At the r²SCAN-D4//ωB97X-D3(BJ) level, the oxidative addition reaction RhCl(CO)2 + Si2H6 → Rh(SiH3)2Cl(CO)2 in the gas phase (remark: the same calculation in ωB97M-V missed its lab check on transition metals' reaction enthalpies) shows a H(products) − H(reactants) at 298 K of -123.6 kJ/mol.